Calculated properties

LDA on r²SCAN+rVV10 geometries gives a freestanding ZrO2 membrane with (011) faces and 12 cation layers, derived from the polar oIII polymorph (Pca2_1) (polar c axis, bare surfaces, positive and negative faces defined by the polarization before relaxation) (remark: not checked against measurements; the film left that phase as it relaxed, and what it became depends on the search) an excess energy per surface area (mean of both faces, relative to the crystal) of 1.541 J/m², an energy relative to the bulk monoclinic (P21/c) phase of 343.4 meV per cation and a vacuum level at the polarization's positive face minus that at its negative face of -0.01 eV.
r²SCAN on r²SCAN+rVV10 geometries predicts that a free-standing (111) film of 2 cation layers cut from monoclinic (P21/c) HfO2 (in-plane lattice relaxed, with areas as cut, bare) (remark: not checked against measurements; the film left that phase as it relaxed, and what it became depends on the search) has an excess energy per surface area (mean of both faces, relative to the crystal) of 1.004 J/m², an energy relative to the bulk monoclinic (P21/c) phase of 761.1 meV per cation and a magnitude of the difference between its faces' vacuum levels of 0.00 eV.
PBEsol on r²SCAN+rVV10 geometries gives a freestanding (001)-oriented tetragonal Hf0.5Zr0.5O2 (P42/nmc) thin film with a thickness of 8 cation layers (indexed with a = 3.6 Å, b = 3.6 Å, c = 5.2 Å, Hf and Zr on alternating planes, each surface with 2 × (2 F in place of one O) per 26 Å²) (remark: not checked against measurements; the film left that phase as it relaxed, and what it became depends on the search) an excess energy per surface area (mean of both faces, relative to the crystal and free HF and H2O at 0 K) of -1.174 J/m², an energy relative to the bulk monoclinic (P21/c) phase and free HF and H2O at 0 K of -128.1 meV per cation, an energy change from the bare film (per O replaced by 2 F, taking up HF and giving off H2O, negative if favorable) of -2.057 eV and a magnitude of the difference between its faces' vacuum levels of 0.00 eV.